- CoPt3O6 (Cmmm), temperature: 300, mass of: Co, mass: 100.0: Boltzmann equation in PET-OMat, on a structure that the potential relaxed and DFT didn't, with Co's mass set to 100 average phonon linewidth-to-frequency ratio at 300 K from the Boltzmann transport equation using a machine-learned potential with the mass of one element altered 0.64 %, κC/(κP + κC) at T = 300 K (MLIP-based phonon BTE, mass substitution on one element) 0.57 %, four-phonon scattering fraction for heat-carrying phonons at 300 K (BTE, MLIP, one element's mass changed) 6.1 %, Λ50 at 300 K (phonon BTE, MLIP, mass of one element changed) 123.3 nm
- dolomite-type BaTi(BO3)2 (R-3), temperature: 300, mass of: Ba, mass: 87.6: Boltzmann equation in PET-MAD, on a structure that the potential relaxed and DFT didn't, with Ba's mass set to 87.6 average phonon linewidth-to-frequency ratio at 300 K from the Boltzmann transport equation using a machine-learned potential with the mass of one element altered 12.74 %